Computed values

Nb in Im-3m, Y migration by the vacancy mechanism, on Nb's site, paired with a vacancy of Nb; PBEsol on r2SCAN geometries (remark: not checked against measurements); migration barrier (in all three dimensions) 0.98 eV; top of the highest hop in which the guest moves (above the lowest guest-vacancy pair) 0.08 eV; solute-vacancy binding energy (positive if they attract) 1.00 eV
IrO2 in P42/mnm, Sc migration by the vacancy mechanism, on Ir's site, paired with a vacancy of Ir; PBEsol on r2SCAN geometries (remark: not checked against measurements; activation energies built on it missed their lab check); migration barrier (along [110]) 4.60 eV; upper bound on the migration barrier (within the (001) plane) 4.72 eV; upper bound on the migration barrier (in all three dimensions) 4.91 eV; top of the highest hop in which the guest moves (above the lowest guest-vacancy pair) 2.18 eV
C1 N1 Ti2 in I4₁/amd, tetragonal, vacancy-assisted Ca migration, ordered alloy, substitutional on the Ti site, paired with a Ti vacancy; PBEsol on r2SCAN geometries (remark: not checked against measurements; activation energies built on it missed their lab check); migration barrier (in all three dimensions) 4.48 eV; top of the highest hop in which the guest moves (above the lowest guest-vacancy pair) 3.65 eV
diffusion of B interstitials along the Σ3 (111) symmetric tilt boundary with [11̄0] tilt axis in CsCl-type RuAl; PBEsol (remark: not checked against measurements; some host atoms leave their sites in the lowest form); migration barrier (along [1-10]) 0.96 eV; migration barrier (along [11-2]) 0.96 eV; migration barrier in the easiest direction minus the bulk's -0.41 eV; migration barrier in the easiest direction minus the bulk's, plus the segregation energy -0.66 eV
Al1 C1 Ti2 in P6₃/mmc, hexagonal, interstitial Ir diffusion; r2SCAN (remark: not checked against measurements); migration barrier (within the (001) plane) 0.66 eV; upper bound on the migration barrier (in all three dimensions) 7.68 eV; solution energy at the highest saddle (against bulk Ir) 0.21 eV
Os (osmium) in P6₃/mmc, hexagonal, vacancy-assisted Pt migration, substituting for Os, as a complex with a vacant Os site; PBEsol on r2SCAN geometries (remark: not checked against measurements); migration barrier (within the (001) plane) 3.29 eV; upper bound on the migration barrier (in all three dimensions) 3.49 eV; top of the highest hop in which the guest moves (above the lowest guest-vacancy pair) 2.59 eV; solute-vacancy binding energy (positive if they attract) 0.41 eV
diffusion of the O interstitial or interstitialcy along the Σ17 (410)[001] symmetric tilt grain boundary in rock-salt TiN; r2SCAN (remark: not checked against measurements); migration barrier (along [001]) 1.13 eV; migration barrier (along [1-40]) 4.37 eV; migration barrier in the easiest direction minus the bulk's 0.07 eV; migration barrier in the easiest direction minus the bulk's, plus the segregation energy -5.96 eV
Si₂N₂O (disilicon dinitride oxide) in Cmc2₁, orthorhombic, interstitial Cr diffusion, path: the lowest for long-range travel along one line, charge +2; r2SCAN (remark: not checked against measurements); migration barrier 0.30 eV
rock-salt TaC in Fm-3m, He migration by the interstitial mechanism, path: the lowest for long-range travel; r2SCAN (remark: not checked against measurements); migration barrier 0.64 eV; migration volume (positive if pressure raises the barrier) 2.0 Å³; slope of the migration barrier with tensile biaxial strain in the (001) plane (minimum over orientations) -271 meV/%; slope of the migration barrier with tensile biaxial strain in the (001) plane (maximum over orientations) 34 meV/%; slope of the migration barrier with tensile strain under uniaxial stress along [100] (minimum over orientations) -115 meV/%; slope of the migration barrier with tensile strain under uniaxial stress along [100] (maximum over orientations) 143 meV/%
diffusion of the pair of substitutional Zn and a vacancy on Si sites along the (011) twin boundary in C54 TiSi2, axes labelled shortest to longest as a, b, c; RPBE (remark: not checked against measurements); migration barrier (along [100]) 0.89 eV; migration barrier (along [01-1]) 0.92 eV; migration barrier in the easiest direction minus the bulk's 0.03 eV; migration barrier in the easiest direction minus the bulk's, plus the segregation energy -0.44 eV
Mo2N in I41/amd, Os migration by the interstitial mechanism; RPBE on r2SCAN geometries (remark: not checked against measurements; the host's order may not be its lowest; the perfect host can distort, which makes this less sure; a lower, disordered structure isn't counted); migration barrier (in all three dimensions) 1.13 eV; solution energy at the highest saddle (against bulk Os) 6.91 eV
diffusion of the N vacancy along the Σ5 (310)[001] symmetric tilt grain boundary in rock-salt ZrN; RPBE (remark: not checked against measurements); migration barrier (along [001]) 1.95 eV; migration barrier (along [1-30]) 2.24 eV; migration barrier in the easiest direction minus the bulk's -1.27 eV; migration barrier in the easiest direction minus the bulk's, plus the segregation energy -1.59 eV